{"compound": "Ge3Sn6C", "space_group": "R3m", "method": "GFN1-xTB (tight binding)", "atomic volume [Å^3/atom]": 25.9}
{"compound": "MgHg5Se2Te4", "space_group": "Cm", "system": "at 2 GPa", "method": "GGA-PBEsol", "minimum optical phonon frequency ω_min at the Γ point (imaginary modes negative) [cm^-1]": 14.17}